Calculated properties

With r²SCAN, we obtain for Cu2 La1 O2 S2 Y1 (P4mm) a La 5d orbital occupancy per atom of 1.3, a centroid of the occupied La 5d PDOS (E_VBM = 0) of -4.07 eV, a La 4f orbital occupancy per atom of 0.2, a centroid of the occupied La 4f PDOS (E_VBM = 0) of -3.02 eV, an Y 4d orbital occupancy per atom of 1.3 and a centroid of the occupied Y 4d PDOS (E_VBM = 0) of -4.07 eV.
Calculations on KNaCuBr3 (P21/m) with r²SCAN+rVV10 yield a K 3p orbital occupancy per atom of 6.0, a centroid of the occupied K 3p PDOS (E_VBM = 0) of -13.31 eV, a Cu 3d orbital occupancy per atom of 9.9, a centroid of the occupied Cu 3d PDOS (E_VBM = 0) of -0.98 eV, a Br 4p orbital occupancy per atom of 5.7 and a centroid of the occupied Br 4p PDOS (E_VBM = 0) of -2.80 eV.
With r²SCAN, we obtain for copper hafnium titanium sulfide (CuHfTiS4) (Imma) a Cu 3d orbital occupancy per atom of 9.7, a copper 3d band centre (filled states only, Fermi level at zero) of -2.56 eV, a Hf 5d orbital occupancy per atom of 2.7, a Ti 3d orbital occupancy per atom of 2.7, a titanium 3d band centre (filled states only, Fermi level at zero) of -3.05 eV and a S 3p orbital occupancy per atom of 4.7.
Calculations on francium copper vanadium telluride (Fr2Cu2VTe4) (C222) with r²SCAN+rVV10 yield a Cu 3d orbital occupancy per atom of 9.8, a copper 3d band centre (filled states only, Fermi level at zero) of -2.59 eV, a V 3d orbital occupancy per atom of 3.8, a vanadium 3d band centre (filled states only, Fermi level at zero) of -1.90 eV, a Te 5s orbital occupancy per atom of 1.8 and a tellurium 5s band centre (filled states only, Fermi level at zero) of -11.40 eV.
Calculations on olivine-type Mg2GeS4 with r²SCAN yield a Ge 4s orbital occupancy per atom of 1.2, a centroid of the occupied Ge 4s PDOS (E_VBM = 0) of -9.81 eV, a Ge 4p orbital occupancy per atom of 2.2, a S 3p orbital occupancy per atom of 5.0 and a centroid of the occupied S 3p PDOS (E_VBM = 0) of -1.97 eV.
Calculations on niocalite Ca7NbSi4O17F with r²SCAN yield a F 2p orbital occupancy per atom of 5.8 and a centroid of the occupied F 2p PDOS (E_VBM = 0) of -3.64 eV.
With r²SCAN, we obtain for intermetallic Fe2Pt3Cu (P4/mmm) a Fe 3d orbital occupancy per atom of 6.5, an iron 3d band centre (filled states only, Fermi level at zero) of -3.38 eV, a Pt 5d orbital occupancy per atom of 9.1, a platinum 5d band centre (filled states only, Fermi level at zero) of -3.58 eV, a Cu 3d orbital occupancy per atom of 9.7 and a copper 3d band centre (filled states only, Fermi level at zero) of -2.38 eV.
With r²SCAN, we obtain for intermetallic SrAg3Au (I4mm) an Ag 4d orbital occupancy per atom of 9.9, a silver 4d band centre (filled states only, Fermi level at zero) of -4.80 eV, an Au 5d orbital occupancy per atom of 9.8 and a gold 5d band centre (filled states only, Fermi level at zero) of -4.65 eV.
Calculations on C15H12N2OS (P-1) with r²SCAN+rVV10 yield a C 2p orbital occupancy per atom of 2.7, a centroid of the occupied C 2p PDOS (E_VBM = 0) of -5.02 eV, a H 1s orbital occupancy per atom of 0.7, a centroid of the occupied H 1s PDOS (E_VBM = 0) of -5.89 eV, an O 2p orbital occupancy per atom of 4.6 and a centroid of the occupied O 2p PDOS (E_VBM = 0) of -3.47 eV.
Calculations on nickel gallium arsenide (Ni8GaAs2) (C2/m) with r²SCAN yield an As 4s orbital occupancy per atom of 1.6, an arsenic 4s band centre (filled states only, Fermi level at zero) of -12.64 eV, an As 4p orbital occupancy per atom of 3.8 and an arsenic 4p band centre (filled states only, Fermi level at zero) of -5.39 eV.
Calculations on titanium tin selenide (TiSnSe2) (R-3m) with r²SCAN yield a Se 4p orbital occupancy per atom of 4.5 and a selenium 4p band centre (filled states only, Fermi level at zero) of -3.65 eV.
With r²SCAN+rVV10, we obtain for K6YbBr8 (Fm-3m) a Br 4p orbital occupancy per atom of 5.7 and a centroid of the occupied Br 4p PDOS (E_VBM = 0) of -5.14 eV.
With r²SCAN, we obtain for ScMg14Ag (P4/mmm) a Sc 3d orbital occupancy per atom of 2.4, a scandium 3d band centre (filled states only, Fermi level at zero) of -1.00 eV, an Ag 4d orbital occupancy per atom of 9.9 and a silver 4d band centre (filled states only, Fermi level at zero) of -5.35 eV.
With r²SCAN, we obtain for Y2NiPdGa4 (Amm2) an Y 4d orbital occupancy per atom of 2.1, an yttrium 4d band centre (filled states only, Fermi level at zero) of -2.49 eV, a Ni 3d orbital occupancy per atom of 8.8, a nickel 3d band centre (filled states only, Fermi level at zero) of -1.79 eV, a Pd 4d orbital occupancy per atom of 9.2 and a palladium 4d band centre (filled states only, Fermi level at zero) of -3.73 eV.
With r²SCAN, we obtain for intermetallic Fe2Ni2Ir (C2/m) a Fe 3d orbital occupancy per atom of 6.6, an iron 3d band centre (filled states only, Fermi level at zero) of -3.32 eV, a Ni 3d orbital occupancy per atom of 8.8, a nickel 3d band centre (filled states only, Fermi level at zero) of -2.23 eV, an Ir 5d orbital occupancy per atom of 8.2 and an iridium 5d band centre (filled states only, Fermi level at zero) of -3.33 eV.
Calculations on lithium protactinium bromide (LiPaBr5) (C2/c) with r²SCAN+rVV10 yield a Pa 6d orbital occupancy per atom of 2.2, a Pa 5f orbital occupancy per atom of 1.8, a centroid of the occupied Pa 5f PDOS (E_VBM = 0) of -1.22 eV, a Br 4p orbital occupancy per atom of 5.3 and a centroid of the occupied Br 4p PDOS (E_VBM = 0) of -3.27 eV.
With r²SCAN, we obtain for O4 Po1 Rb4 (P-1) a Rb 4p orbital occupancy per atom of 5.9, a centroid of the occupied Rb 4p PDOS (E_VBM = 0) of -10.96 eV, a Po 6p orbital occupancy per atom of 2.0, a centroid of the occupied Po 6p PDOS (E_VBM = 0) of -4.12 eV, an O 2p orbital occupancy per atom of 5.2 and a centroid of the occupied O 2p PDOS (E_VBM = 0) of -2.00 eV.
Calculations on gold antimonide (AuSb) (Cm) with r²SCAN yield an Au 5d orbital occupancy per atom of 9.6, a gold 5d band centre (filled states only, Fermi level at zero) of -4.70 eV, a Sb 5s orbital occupancy per atom of 1.8, an antimony 5s band centre (filled states only, Fermi level at zero) of -9.29 eV, a Sb 5p orbital occupancy per atom of 3.3 and an antimony 5p band centre (filled states only, Fermi level at zero) of -3.46 eV.
With r²SCAN, we obtain for intermetallic La4MgZn (P4/mmm) a La 5d orbital occupancy per atom of 2.5, a lanthanum 5d band centre (filled states only, Fermi level at zero) of -1.06 eV, a La 4f orbital occupancy per atom of 0.1, a lanthanum 4f band centre (filled states only, Fermi level at zero) of -0.68 eV, a Zn 3d orbital occupancy per atom of 9.9 and a zinc 3d band centre (filled states only, Fermi level at zero) of -7.12 eV.
Calculations on PtGe (C2/m) with r²SCAN yield a Pt 5d orbital occupancy per atom of 9.0, a platinum 5d band centre (filled states only, Fermi level at zero) of -3.84 eV, a Ge 4s orbital occupancy per atom of 1.5, a germanium 4s band centre (filled states only, Fermi level at zero) of -8.99 eV, a Ge 4p orbital occupancy per atom of 2.6 and a germanium 4p band centre (filled states only, Fermi level at zero) of -4.33 eV.
With r²SCAN, we obtain for scandium magnesium oxide (Sc2MgO) (R3m) a Sc 3d orbital occupancy per atom of 1.9, a scandium 3d band centre (filled states only, Fermi level at zero) of -1.73 eV, an O 2p orbital occupancy per atom of 4.9 and an oxygen 2p band centre (filled states only, Fermi level at zero) of -6.76 eV.
Calculations on CH3ClN4O4 (P21/c) with r²SCAN+rVV10 yield a Cl 3p orbital occupancy per atom of 1.4, a centroid of the occupied Cl 3p PDOS (E_VBM = 0) of -7.00 eV, an O 2p orbital occupancy per atom of 4.7 and a centroid of the occupied O 2p PDOS (E_VBM = 0) of -2.50 eV.
With r²SCAN+rVV10, we obtain for C14H16N4O3 (P-1) a N 2p orbital occupancy per atom of 3.3 and a centroid of the occupied N 2p PDOS (E_VBM = 0) of -4.31 eV.
Calculations on Ta4GeC2Sb (P-6m2) with r²SCAN yield a Ta 5d orbital occupancy per atom of 4.0, a tantalum 5d band centre (filled states only, Fermi level at zero) of -3.79 eV, a Ge 4s orbital occupancy per atom of 1.4, a germanium 4s band centre (filled states only, Fermi level at zero) of -9.24 eV, a Ge 4p orbital occupancy per atom of 2.9 and a germanium 4p band centre (filled states only, Fermi level at zero) of -3.36 eV.